According to vdW-DF-C09, As substituting for Se (next to 3 Zr) in ZrPtSe2Te2 (space group P3m1) (1 in 8) (remark: doubtful: it includes the strain energy of another functional's geometry) has a substitution energy of 1.2 eV.
At the PBEsol level, Rb substituting for Na in NaSeAsS (space group Cc) (1 in 8) shows a substitution energy of 0.3 eV.
According to HSE06, a substitutional Zn impurity at the Ga site (site 1 of 3) in In3Ga3As2Sb4 (space group Pmm2) (1 of 6 replaced) (remark: doubtful: it includes the strain energy of another functional's geometry) has a substitution energy of 0.6 eV.
At the MS0 level, a substitutional Li impurity at the Zn site (site 1 of 3) in ordered Mg0.5Zn0.5S0.5Se0.5 (space group Cm) (1 of 9 replaced) (remark: doubtful: it includes the strain energy of another functional's geometry) shows a substitution energy of 0.3 eV.
At the r²SCAN level, a substitutional Ga impurity at the Ge site in BaB2GeO6 (space group R-3) (1 of 7 replaced) shows a substitution energy of 1.6 eV.
According to HSE06+D3(BJ), I substituting for Te (site 1 of 5) in Hf3ZrSe3Te5 (space group P3m1) (1 in 20) has a substitution energy of -0.5 eV.
At the MACE-MPA-0 (machine-learned potential) level, a substitutional N impurity at the O site (next to 2 Bi and 2 In) in indium bismuth oxide (In2BiO5) (space group C2/c) (1 of 20 replaced) shows a substitution energy of 4.0 eV.
According to r²SCAN, a substitutional Nb impurity at the W site (site 1 of 3) in intermetallic Ta3W3Mo (space group Cm) (1 of 12 replaced) has a substitution energy of 0.0 eV.